Computed values

1. Cs3Cu2HgCl9 (P-3m1, No. 164): hybrid DFT (HSE06) calculated VBM–CBM gap 0.47 eV
2. Na2TlBr5 (Cmcm, No. 63): r2SCAN+rVV10 heat of formation -1.13 eV per atom
3. HfP2S8 (C2/m, No. 12): r2SCAN+rVV10 mean atoms-in-molecules (AIM) basin volume for Hf 12.4 Å^3, mean atoms-in-molecules (AIM) basin volume for P 10.3 Å^3, mean atoms-in-molecules (AIM) basin volume for S 28.8 Å^3
4. Ti3O5(SeO3) (P1): DFT (r2SCAN) heat of formation -2.59 eV per atom